[RPBE] BiNi₄Sb₃ (P-6m2), (10-13) facet, slab: large: ΔE_H (RPBE) = 0.09 eV, ΔE_S (RPBE) = -0.77 eV, RPBE adsorption energy difference E_ads(H) − E_ads(S) = 0.87 eV
[RPBE] MnCu4Sn (F-43m), (111) surface, slab: large: ΔE_H (RPBE) = -0.58 eV, adsorption energy of CH₃ calculated with the RPBE functional = 0.63 eV, RPBE adsorption energy of H relative to that of CH₃ = -1.21 eV
[RPBE] InNi₃As (P-6m2), (10-12) facet, slab: large: ΔE_H (RPBE) = -0.08 eV, ΔE_O (RPBE) = 0.59 eV, RPBE adsorption energy difference E_ads(H) − E_ads(O) = -0.67 eV
[RPBE] In₉Cd₅Ni₂₁Sb₇ (P-6), (0001) facet, slab: large: ΔE_H (RPBE) = -0.53 eV, ΔE_S (RPBE) = -0.89 eV, RPBE adsorption energy difference E_ads(H) − E_ads(S) = 0.37 eV